With r2SCAN+U+rVV10, we obtain for RbCrI3 (P-1) a largest atomic moment of 3.74 μB, a magnetisation of 0.00 T and a lead of parallel spins over the best other order of -1 meV per magnetic atom.

With GGA-PBE, we obtain for Ta2Os (#139) a volume of 17 Å³ per atom.

With r2SCAN+U, we obtain for NaTiTaO5 (#15) an energy of formation of -3.1 eV per atom.

Calculations on RbEu2F5 (I4/mcm) with GGA-PBE yield a net moment of 1.8 μB per atom.

With r2SCAN+U fit to orders, mean field, we obtain for NiTeO4 (#14) (transition: Néel) a mean-field Néel temperature by the fit to orders of 65 K.

With HSE06, we obtain for YTeI (Pmmn) a calculated least direct gap of 2.09 eV.

Calculations on MnMoCl6 (R-3) with r2SCAN+rVV10 yield an energy of formation of -1.3 eV per atom.

As measured, MoN (phase not stated) has a formation enthalpy of -70 kJ/mol. Calculations on MoN (R3m) (no spin) with r²SCAN yield an energy of formation of -0.4 eV per atom.